DFT results

With PBEsol on r²SCAN geometries, we obtain for the I1 stacking fault on (0001) in BeO (P63mc) (under 3% compressive strain along the plane's normal, counting the work against that constant stress) (remark: not checked against measurements) a fault energy of 45.4 mJ/m².